Compound; Symmetry; Case; Theory; Remark; Result
Si-doped stepped Ru(101̄5) (one dopant atom on the Ru site 2.3 Å below the surface); -; -; RPBE on rescaled rev-vdW-DF2 geometries; the same calculation in rev-vdW-DF2 missed its lab check on pure metals; "substitution energy (Si taken from solid Si, Ru returned to solid Ru) -0.92 eV; segregation energy (from the like site 3.9 Å deep, negative if this site is favored) -0.47 eV"
gas-phase reaction Al(N(CH3)2)2(EtCp) → Al(cyclo[C(CHCH3)CHCHCHCH])(N(CH3)2) + HN(CH3)2; -; -; PBE0-D3(BJ); "the same calculation in ωB97M-V missed its lab check on main-group barriers; the saddle lies below the separated products"; "activation enthalpy at 298 K (one step) 132.5 kJ/mol; activation entropy at 298 K and 1 bar (one step) -9 J/(mol K)"
zinc-blende SiGe; F4̄3m; vacancy-hydrogen pair (V_Si–Hᵢ), atomically ordered alloy, global-minimum geometry for each charge state q; HSE06 hybrid DFT; not checked against measurements; "relaxation volume (charge 0) -6.6 Å³; slope of the formation energy with tensile biaxial strain in the (001) plane (charge 0, minimum over orientations) 0 meV/%; slope of the formation energy with tensile biaxial strain in the (001) plane (charge 0, maximum over orientations) 135 meV/%; slope of the formation energy with tensile strain under uniaxial stress along [110] (charge 0, minimum over orientations) -19 meV/%; slope of the formation energy with tensile strain under uniaxial stress along [110] (charge 0, maximum over orientations) 145 meV/%"
amorphous InGaZnO4 of low density (5.53 g/cm³); -; "Ga atom (bonded to 4 O; 3.91 Å from the defect) at an O vacancy holding one H (charge +1; as H on metal; the missing O was bonded to 2 In, 1 Ga and 1 Zn; nearest metals Ga at 1.8 Å, In at 2.2 Å, In at 2.6 Å, Zn at 3.6 Å and Zn at 3.7 Å)"; r2SCAN meta-GGA; "not checked against measurements; a learned potential made the glass; includes a lasting rearrangement of the glass; without the cell's charged background, about 0.2 eV higher per unit of positive charge; with the core hole its sign may differ"; "initial-state Ga 1s binding-energy shift (relative to its element's mean in the defect-free film) -0.29 eV; initial-state Ga 1s binding-energy shift (relative to the same atom without the defect) -0.44 eV"
reaction Ru(acac)(CO)2* → Ru(CO)2* + acac* on Al-terminated RuAl(100); -; acac: acetylacetonate; r2SCAN+rVV10//rev-vdW-DF2; this method puts whole depositions too far uphill; reaction energy (each species adsorbed separately) 0.15 eV
dissociation of adsorbed AlH(CH₃)₂F into AlH(CH₃)₂* and F* on Al-terminated Al₃Ti(110); -; -; RPBE//rev-vdW-DF2; -; activation barrier from the adsorbed reactant 0.71 eV
Si–O bond cleavage in Si(OH)₃-OAs(OH)₂ (a cluster model of As-doped oxide) by OH⁻ in aqueous solution; -; associative pathway, 3 additional explicit waters, etchant concentration 1 mol/L; PBE0-D3(BJ)/SMD//B3LYP-D4; this method missed its lab check; "Gibbs energy barrier at 25 °C (largest rise from the reactants or any minimum reached first) 45.4 kJ/mol; log10 of the Eyring rate per bond in s⁻¹ (25 °C, 1 mol/L of etchant) 4.8"
Si/Ti-terminated Ti₅Si₃(0001) with one Ti atom 3.8 Å below the surface replaced by Ru; -; -; rev-vdW-DF2; -; "height of Ru above the clean surface's top atoms -3.87 Å; displacement of Ru from the lattice site 0.02 Å; distance from Ru to the nearest Ti 2.53 Å; distance from Ru to the nearest Si 2.54 Å; Bader charge of Ru -0.92 e; largest displacement of a host atom 0.11 Å"
gaseous V(NEtMe)⁺; -; quartet, rearranged, cation of: (ethylmethylamido)vanadium; ωB97X-D3(BJ); -; "Hirshfeld charge on the V atom 0.73 e; Hirshfeld spin population on the V atom 3.04"
α-Al₂O₃; -; carbon-nitrogen pair (C_O–N_O), 0 charge state, S = 1/2, symmetry close to C1; DD-PBE0 on HSE06 geometries; -; "net spin on all the Al atoms 0.14 electrons; net spin on all the C atoms 0.64 electrons; net spin on all the N atoms 0.07 electrons; net spin on all the O atoms 0.15 electrons"
Ti₂AlC; P6₃/mmc; vacancy-assisted cobalt migration, replacing aluminum, with an aluminum-site vacancy as its partner; RPBE on r2SCAN geometries; "the same calculation in r2SCAN missed its lab check; a lower path may be missing; diffusion in real samples may be far faster"; activation energy of diffusion with equilibrium vacancies (against bulk Al) 3.37 eV
a-Si₃N₄ slab terminated by NH₂ (4.3 nm⁻²) and NH (4.3 nm⁻²); -; "reaction N-H* + MoO2Br2 → N-MoO2Br* + HBr at a full inhibitor layer of acetylacetone (enol) (bound by Hacac + NH2* → C5H7O2* + NH3; 3.4 per nm²), slab cell with a surface area of 1.16 nm²"; r2SCAN+rVV10; "an unconfirmed saddle; one patch of a glass that a learned potential made; the slab has a lower form"; "reacting Mo-N distance at the transition state 2.01 Å; reacting N-H distance at the transition state (shorter of two) 1.80 Å; reacting N-H distance at the transition state (longer of two) 4.08 Å; reacting Mo-Br distance at the transition state 2.79 Å; reacting H-Br distance at the transition state 1.48 Å"
Pca2_1 HfO₂ with 12.5 cat.% Y filling consecutive cation layers one by one along the a axis and compensating V_O on 3.12% of O sites; -; zero external stress, Hf₂₈Y₄O₆₂ periodic cell, one domain, index 1 for the long axis and 3 for the polar axis, pointing along P relative to fluorite; DFT-LDA; not checked against measurements; "piezoelectric constant d33 -2.7 pm/V; piezoelectric constant d31 1.9 pm/V; piezoelectric constant d32 -3.0 pm/V; piezoelectric constant d15 0.7 pm/V; piezoelectric constant d24 11.5 pm/V; piezoelectric constant d33,f of a clamped film (along c) -3.07 pm/V"
oxygen vacancy (V_O) in amorphous indium zinc oxide with In:Zn = 1:1; -; 162-atom model no. 4, E_F = E_CBM, chemical potential from ½O₂; DD-PBE0; "a learned potential made the glass; not checked against measurements"; "formation energy at the most stable site (charge +2) 1.94 eV; formation energy at the most stable site (charge 0) 1.97 eV"
pair of neutral C and F atoms in vacuum; -; lowest-energy state found, with respect to the isolated atoms; scalar-relativistic CCSD(T); not checked against measurements; "interaction energy (0.05 Å apart) 11172.5 eV; interaction energy (0.07 Å apart) 7154.6 eV; interaction energy (0.1 Å apart) 4289.1 eV; interaction energy (0.125 Å apart) 3019.1 eV; interaction energy (0.15 Å apart) 2215.3 eV; interaction energy (0.2 Å apart) 1302.7 eV"
clean TiN(100); -; "reaction Mo(PhEt)2 → Mo(PhEt)* + PhEt* (Mo(PhEt)2 = bis(ethylbenzene)molybdenum) at a full inhibitor layer of butanethiol (bound by BuSH → C4H9S* + ½ H2; 5.6 per nm²), slab cell with a surface area of 1.78 nm²"; rev-vdW-DF2//r2SCAN+rVV10; "not checked against measurements; a structure isn't fully relaxed; from a constrained structure, not a true saddle; the inhibitors move aside, over an unknown barrier; the reference layer relaxed to a lower form"; "transition-state energy (relative to the separated reactants) 9.57 eV; shift of the transition-state energy by the inhibitor (inhibited less uninhibited surface, each at its best site) 9.36 eV"
Ti-substituted ZnO (P63mc, Zn-site dopant fraction 6.25%, dopant concentration 2.6×10²¹ cm⁻³); -; neutral dopants in a periodic supercell, undoped r2SCAN lattice parameters, without SOC; r2SCAN meta-GGA; the same calculation in HSE06 missed its lab check; "rise of the absorption edge (undoped host with as many electrons in rigid bands) 1.998 eV; optical effective mass (undoped host with as many electrons in rigid bands) 0.584 m_e; unscreened plasma energy (undoped host with as many electrons in rigid bands) 2.50 eV"
gas-phase dissociative electron attachment e⁻ + SiMe3(OtBu) → SiMe3 + OtBu⁻; -; -; r2SCAN-D4//ωB97X-D3(BJ); not checked against measurements; thermochemical threshold energy at 0 K 3.02 eV
RhSi deposition by thermal ALD on (011)-oriented, silicon-terminated RhSi (isostructural with MnP, b < a < c) exposed to [RhCl(CO)₂]2 and then SiH₂I₂ in each cycle; -; doses: 10 Pa for 2 s then 100 Pa for 10 s, with 5 s purges; a mean-field microkinetic model on r2SCAN+rVV10//rev-vdW-DF2 (worse than guessing on published processes); "this model missed its lab check; growth from the precursor alone may be false; the model has no sink for the precursor's carbon, so any that stays limits growth; no sign that the precursor is stable; saturation is unsure, as dense layers rebuild the surface; a dose's limit may be the assumed depth at some temperatures"; highest temperature of the ALD window (scanned from 50 to 400 °C) 400 °C
GaAl7N8; Cm; interstitial Mo, an ordered alloy; DD-RSH-CAM; "a lower state may be missing; this method missed its lab check on levels"; "zero phonon line (hole capture at charge +1) 3.25 eV; relaxation energy (hole capture at charge +1) 0.65 eV; mean phonon energy (hole capture at charge +1) 87 meV; lower bound on the Huang Rhys factor (hole capture at charge +1) 7.5; classical barrier to nonradiative capture (hole capture at charge +1) 2.59 eV; emission peak if radiative (hole capture at charge +1) 2.60 eV"
amorphous carbon-doped silicon oxide (SiCOH) with a methyl/Si molar ratio of unity (represented by Si₂₂C₂₂O₃₃H₆₆); -; reaction Si-O + H2 → Si-H + H-O of one molecule with one Si-O bond, scission of a representative 1.63 Å bond, with 3 O and 1 C around the attacked silicon and 2 Si subtending 148° at the leaving oxygen; transition-state theory on r2SCAN+rVV10; "not checked against measurements; the glass is a bond-switching model; no tunnelling or back reaction"; log10 of the prefactor in s⁻¹ (including the zero-point term, 900 °C) 10.6
adsorbate-free Cu(111); -; Si atom (bonded to 3 H and C, and to 2 Cu of the surface) of intact adsorbed SiH3Me, surface coverage 1.14 nm⁻²; r2SCAN on r2SCAN+rVV10 geometries; -; "Bader charge of Si (ground state) 2.21 e; Bader charge of Si (with the core hole, counting its charge) 1.04 e; adsorbate's gain of Bader electrons with the core hole (which overstates the charge transfer) 0.97"
one Rh atom on free-standing graphene with a 555-777 divacancy; -; -; HSE06+rVV10 on r2SCAN+rVV10 geometries; not checked against measurements; barrier to pass through the sheet from where it lands 3.70 eV
the aqueous cleavage of the Si-O bond of Si(OH)3-OSiH3 (a cluster model of SiO2) by water (helped by F⁻); -; 3 further explicit waters, etchant at 1 mol/L, associative path; ωB97M-V/SMD//B3LYP-D4; this method missed its lab check; "gas-phase electronic part of the Gibbs energy barrier at 25 °C -61.7 kJ/mol; continuum solvation part of the Gibbs energy barrier at 25 °C 51.4 kJ/mol; zero-point part of the Gibbs energy barrier at 25 °C 16.1 kJ/mol; thermal enthalpy part of the Gibbs energy barrier at 25 °C -5.9 kJ/mol; entropic (-TΔS) part of the Gibbs energy barrier at 25 °C 67.9 kJ/mol"